LAK on r²SCAN geometries gives an In atom (neighbours O at 2.11, 2.13, 2.17, 2.22 and 2.24 Å; nearest metal Ga at 3.10 Å; 4.09 Å from the defect) at an O vacancy (charge +1; the missing O was bonded to 2 In and 2 Ga; nearest metals In at 1.8 Å, Ga at 2.0 Å, In at 2.3 Å, Ga at 2.8 Å and Ga at 3.4 Å) in amorphous In-Ga oxide (In:Ga = 2:1) (remark: not checked against measurements; a learned potential made the glass; it may ionize in a larger cell; the isotropic part lacks core polarization; this form is never the stable one in HSE06) a ¹¹⁵In isotropic hyperfine coupling constant of 167 MHz, a ¹¹⁵In A-tensor principal value (smallest by absolute value) of 164 MHz, a ¹¹⁵In hyperfine interaction along the principal axis of second-strongest coupling of 165 MHz and a largest-magnitude eigenvalue of the In-115 hyperfine matrix of 171 MHz.
r2SCAN meta-GGA gives a Zn atom (bonded to 4 O; to 5 O without the defect; 3.13 Å from the defect) at an O vacancy holding one H (charge -1; as H on metal; the missing O was bonded to 2 Ga and 2 Zn; nearest metals Ga at 1.1 Å, Ga at 1.7 Å, Zn at 2.5 Å, Ga at 3.2 Å and Zn at 3.4 Å) in amorphous Ga-Zn-O with Ga:Zn = 2:1 (remark: not checked against measurements; a learned potential made the glass; metals trap two of the electrons, and in HSE06 such forms are almost never as stable as charge +1; includes a lasting rearrangement of the glass; without the cell's charged background, about 0.2 eV higher per unit of positive charge; with the core hole its sign may differ) an initial-state Zn 1s binding energy relative to the average for zinc in the defect-free film of -0.49 eV and a ΔE_B(Zn 1s, initial state) with respect to the same site in the defect-free cell of -0.07 eV.
DD-PBE0 on HSE06 geometries gives Ag incorporated on the Zn sublattice (Ag_Zn) in wurtzite ZnO (P6₃mc, no. 186) (charge +1, spin 1, about Cs symmetry, nucleus: Ag with 4 O at 2.08 to 2.13 Å, part of the defect and with the most spin) a spin-up minus spin-down electron count in the atom's Voronoi cell of 0.603 electrons.
HSE06-D3(BJ)//r²SCAN+rVV10 predicts that the reaction O-MoCl4* + SiH4 → O-MoHCl3* + SiH3Cl (ligand swap with a co-reactant; following O-H* + MoCl5 → O-MoCl4* + HCl; the grafted Mo is bonded to one O of the surface) on α-cristobalite SiO₂(101) with 4.9 single Si-OH groups per nm² (1.63 nm² supercell) (remark: not checked against measurements) has an E_ads of the unreacted molecule (negative = bound) of -0.19 eV, an energy change on going from the separated reactants to the separated products of 0.00 eV, a reaction energy to the adsorbed product state, referenced to the separated reactants, before desorption of -0.48 eV and an energy of desorption of the gaseous product of 0.48 eV.
DD-PBE0 on HSE06 geometries gives an O monovacancy (V_O) in HfO₂ (Pca2₁, no. 29) (charge +1, spin 1/2, on the O site with 3 Hf at a mean 2.10 Å, about C1 symmetry, nucleus: Hf with 6 O at 2.01 to 2.22 Å, 3.95 Å from the atom with the most spin) (remark: the electron may be partly the host's own) a spin-up minus spin-down electron count in the atom's Voronoi cell of 0.147 electrons.
r²SCAN+rVV10//rev-vdW-DF2 gives the reaction CH3CH2C* → CH3CHC* + H* on Ni(111) (remark: not checked against measurements) a Δ_rE for separately adsorbed species of 0.03 eV.
LAK on r²SCAN geometries predicts that an O atom (bonded to 2 In and 1 Ga; 3.32 Å from the defect) at interstitial H (charge -1; as a hydroxyl; nearest metals Zn at 2.5 Å, In at 2.6 Å, In at 2.6 Å, Zn at 2.9 Å and Ga at 3.0 Å) in amorphous InGaZnO_x (In/Ga/Zn molar ratio 2/2/1) (remark: such values missed their lab check; a learned potential made the glass; metals trap two of the electrons, and in HSE06 such forms are almost never as stable as charge +1; includes a lasting rearrangement of the glass) has a ¹⁷O NMR quadrupolar coupling parameter C_Q of 5.51 MHz.
transition-state theory on r²SCAN+rVV10 predicts that HfI4 adsorbed on a full inhibitor layer of butylphosphonic acid (bound by BuPO3H2 → PC4H10O3* + ½ H2; 5.4 per nm²), less one molecule per cell, on bare W(110) surface (10 Pa gas pressure, 1.48 nm² cell) (remark: not checked against measurements; the reference layer relaxed to a lower form; with estimated vibrations) has a log10 θ_eq of the intact molecule at 250 °C, neglecting reactions of -8.9.
r²SCAN+rVV10 predicts that wurtzite AlN co-doped with Li (4.17% of cation sites) and Si (8.33% of cation sites) (no applied stress, one SQS realization with cell contents Al₄₂Si₄Li₂N₄₈) has an effective CN of N of 3.9 and a mean N bond length of 1.874 Å.
HSE06 ΔSCF on r²SCAN geometries predicts that an O atom (neighbours Ga at 1.83 Å (which has 3 O), Zn at 1.99 Å (3 O), In at 2.13 Å (5 O); 2.75 Å from the defect) at an O vacancy holding one H (charge -1; as H on metal; the missing O was bonded to 1 In, 2 Ga and 1 Zn; nearest metals Ga at 1.9 Å, Ga at 2.2 Å, In at 2.3 Å, Ga at 2.9 Å and Zn at 3.0 Å) in low-density amorphous InGaZnO₄ (4.75 g/cm³) (remark: not checked against measurements; a learned potential made the glass; metals trap two of the electrons, and in HSE06 such forms are almost never as stable as charge +1; without the cell's charged background, about 0.2 eV higher per unit of positive charge) has an oxygen 1s core-level binding energy minus its mean value in the film without defects of -0.63 eV.
HSE06+D3(BJ) gives a stack of amorphous Al2O3 on monolayer WSe2 (interface 1) (remark: one small model of the interface; this method missed its lab check) a valence band offset (VBM of monolayer WSe2 less that of amorphous Al2O3) of 2.42 eV and a conduction band offset (CBM of amorphous Al2O3 less that of monolayer WSe2) of 1.27 eV.
DD-PBE0 on HSE06 geometries gives Sb on Si's site next to interstitial C in diamond cubic Si (Fd-3m) (charge +2, spin 1/2, about Cs symmetry, nucleus: Sb with 4 Si at 2.57 to 2.68 Å, part of the defect, 3.86 Å from the atom with the most spin) a ¹²¹Sb NQCC of -46.3 MHz and a spin-up minus spin-down electron count in the atom's Voronoi cell of 0.000 electrons.
ωB97M-V/SMD//B3LYP-D4 predicts that the first intermediate (INT1) of the SiF₃-OSi(OH)₃ + NH₂O⁻ reaction in water (Si–O bond cleavage, cluster model of SiO₂) (3 further explicit waters, etchant at 1 mol/L, associative path; at this point: adduct) has a Wiberg bond order between the central Si and the leaving O of 0.67, a partial charge on the central Si from IAO population analysis of 1.99 e and a partial charge on the leaving oxygen from intrinsic atomic orbital analysis of -1.03 e.
r²SCAN-D4//ωB97X-D3(BJ) predicts that the gas-phase ion-pair formation e⁻ + PbBr3 → PbBr2⁺ + Br⁻ + e⁻ (remark: not checked against measurements) has a thermochemical onset at 0 K of 6.98 eV.
PBEsol ΔSCF on r²SCAN+rVV10 geometries gives a B atom (bonded to 3 Cl, and to 3 Cu of the surface) of intact adsorbed BCl3 on pristine Cu(111) (adsorbate coverage of 1.14 per nm²) (remark: its lab check passed, but had no case like this) an E_B(B 1s) (E_F = 0, calibrated to one experimental line) of 191.71 eV.
PBEsol on HSE06 geometries gives In incorporated on the Al sublattice (In_Al) in alpha-Al₂O₃ (defect charge -1, electron spin 1/2, point symmetry ~C3) (remark: this charge is never the stable one) a total net spin on aluminum atoms of 0.08 electrons, a total net spin on indium atoms of 0.34 electrons and a total net spin on oxygen atoms of 0.58 electrons.
harmonic transition-state theory on optB88-vdW//rev-vdW-DF2 gives transfer of one Cl atom from adsorbed cyclo[CH(SiCl₂)CHCHCHCH] to the surface, giving cyclo[CH(SiCl)CHCHCHCH]*, on the silicon-terminated (111) facet of CoSi₂ (remark: the same calculation in rev-vdW-DF2 missed its lab check on barriers) a log10(k_f/s⁻¹) at 200 °C of 9.8, a log10(k_f/s⁻¹) at 300 °C of 10.4, a log10(k_f/s⁻¹) at 400 °C of 10.8 and a log10 of the site-normalized backward rate constant in s⁻¹ at unit coverages, 300 °C of 10.7.
r2SCAN meta-GGA predicts that Sn migration by the vacancy mechanism in MgO (Fm-3m) (path: the lowest for long-range travel, on Mg's site, paired with a vacancy of Mg, charge 0) (remark: not checked against measurements) has a migration energy of 3.07 eV, a migration volume ΔV_m = ∂E_m/∂P of 2.0 Å^3, a lowest slope of migration energy vs. tensile biaxial strain in the (001) plane among hop orientations of -151 meV/%, a biaxial strain sensitivity of the activation energy for migration, (001) plane, tension positive, signed maximum over orientations of 33 meV/%, a smallest signed change in migration barrier per unit tensile strain over all orientations, uniaxial stress along [110] of -194 meV/% and a max. dE_m/dε over orientations (uniaxial stress ∥ [110], tensile ε > 0) of 50 meV/%.
GGA-PBEsol predicts that w-GaN:Gd with Gd at 8.33% of cation sites ((0001) film, +2% biaxial strain, one Ga₄₄Gd₄N₄₈ SQS, single-domain) (remark: not checked against measurements) has a piezoelectric modulus e33 of 1.34 C m⁻², a piezoelectric modulus e31 of -0.32 C m⁻², a piezoelectric modulus e15 of -0.18 C m⁻² and a piezoelectric modulus e31,f of a laterally clamped film of -0.75 C m⁻².
PBEsol (partly with r²SCAN force constants) + T-matrix and Boltzmann transport predicts that Sb on Ga's site in zinc-blende GaAs (F-43m) (charge +2, no free-carrier scattering, 1e20 defects/cm³) (remark: the same calculation in r2SCAN missed its lab check on dopants that give free carriers; the defect's scattering is probably a little low; the change in the bonds probably reaches beyond the atoms calculated; from a small supercell, whose images affect the defect strongly) has a lattice thermal conductivity (T = 300 K, boundary mean free path Λ_b = 20 nm) of 5.28 W m⁻¹ K⁻¹, a lattice thermal conductivity (T = 300 K, boundary mean free path Λ_b = 100 nm) of 10.9 W m⁻¹ K⁻¹ and a lattice thermal conductivity (T = 300 K, boundary mean free path Λ_b = 1000 nm) of 19.9 W m⁻¹ K⁻¹.
r2SCAN meta-GGA gives a Zn atom (bonded to 3 O; to 4 O without the defect; 1.90 Å from the defect) at an O vacancy (charge 0; the missing O was bonded to 2 In and 2 Zn; nearest metals In at 1.5 Å, Zn at 1.9 Å, In at 2.6 Å, Zn at 3.0 Å and Zn at 3.0 Å) in amorphous In-Zn-O with In:Zn = 1:2 (remark: such values missed their lab check; a learned potential made the glass) a ⁶⁷Zn quadrupolar coupling constant C_Q of -20.6 MHz and an asymmetry η_Q of the quadrupole coupling tensor of 0.60.
r²SCAN+rVV10 predicts that the system of one N₂ molecule and an unsupported graphene layer with a benzene-like C6 unit cut out and each of the 6 rim atoms functionalized with one H (in the van der Waals well) has a center-of-mass height h_COM measured from the sheet midplane of 2.64 Å, a lateral distance of the center of mass from the defect center of 0.61 Å, an acute angle between the molecule's axis and the sheet's normal of 32 degrees, a net molecular charge (Bader) of 0.00 e, a shortest interatomic distance between the molecule's nitrogen and the sheet's hydrogen of 2.79 Å and a N-N bond length in the molecule of 1.098 Å.
PBE0-D3(BJ)//ωB97X-D3(BJ) predicts that the gas-phase dissociative electron attachment e⁻ + SiH2(iBu) → SiH(iBu) + H⁻ (remark: not checked against measurements) has a thermochemical onset at 0 K of 2.36 eV.
HSE06 ΔSCF on r²SCAN+rVV10 geometries predicts that a surface Y atom (bonded to 3 O and 3 F; 1.3 Å below the surface's top heavy atom) of fluorinated (111) face of bixbyite-structured Y₂O₃ carrying 3.1 bridging fluorine atoms per square nanometer (remark: its lab check passed, but had no case like this; less sure for a transition metal in a compound) has a ΔBE(Y 3d5/2) vs. the substrate peak of 1.16 eV.